{"formula": "W-for-In substitution in the near-interface region of an a-Al2O3/bixbyite In2O3(001) stack", "case": "6.6 Å past interface 1 into the bixbyite In2O3", "xc": "HISS", "remark": "one site in one model; the same calculation in HSE06 missed its lab check", "position of the +3/+2 defect level above the bixbyite In2O3 valence band maximum [eV]": 2.88}